Simulation summary

When a Ru(Ga) center in gallium nitride (charge -1, spin 2, about Cs symmetry, nucleus: Ga with 4 N at 1.91 to 1.96 Å, 3.22 Å from the atom with the most spin, mean of 4 alike) is calculated with PBEsol on HSE06 geometries (remark: the ground state is unsure; the isotropic part lacks core polarization), the A_iso(⁶⁹Ga) is 18.1 MHz and the ⁶⁹Ga anisotropic hyperfine parameter b (A∥ = a + 2b) is 1.07 MHz.